Simulation summary

| formula | space group | theory | density of electronic states g(E) within roughly 0.4 eV on either side of the Fermi level [states/eV per atom] |
|---|---|---|---|
| TaInTe4 | P2/c | r²SCAN+D3(BJ)-ATM | 0.382 |